Simulation summary

crystal & space group & case & theory & remark & result & experimental value \\
\hline
Sc5GaN6 & C2/m & (010) surface, 14.1 Å film & HSEsol & - & theoretical minimum vertical band gap 1.645 eV & - \\
In$_{5}$As$_{2}$Sb$_{3}$ & Cm & - & HSE12 & - & theoretical minimum vertical band gap 0.324 eV; hole conductivity effective mass (directional harmonic mean) 0.057 m0 & InAs0.4Sb0.6 (alloy, F-43m): optical gap 0.1 eV (298 K, approximate composition of gap minimum; may be raised by Moss-Burstein shift, optical absorption) \\
PbSn$_{4}$Se$_{5}$ & C2/m & (100) surface, 12.2 Å thick & r2SCAN & doubtful: the cells may differ in a second way, such as a distortion that only some of them made, so their differences needn't come from the stated change & theoretical minimum vertical band gap 1.083 eV & - \\
CdHg2Se2Te & Cmc21 & - & HISS & - & theoretical minimum vertical band gap 0.757 eV & - \\
Mg5Se4Te & I-4m2 & (100) surface, 4.3 Å film & WC & - & theoretical minimum vertical band gap 2.705 eV & - \\
Al$_{3}$PAs$_{2}$ & I$\bar{4}$m2 & (100) surface, 6.0 Å thick & HSE12 & - & theoretical minimum vertical band gap 1.339 eV & - \\
BaSrZn2Sn2 & P-3m1 & (11-20) surface, 9.2 Å film & HSE06 & doubtful: the cells may differ in a second way, such as a distortion that only some of them made, so their differences needn't come from the stated change & theoretical minimum vertical band gap 0.429 eV & - \\
In$_{4}$N$_{3}$As & P3m1 & (11$\bar{2}$0) surface, 3.7 Å thick & HISS & - & theoretical minimum vertical band gap 2.695 eV & - \\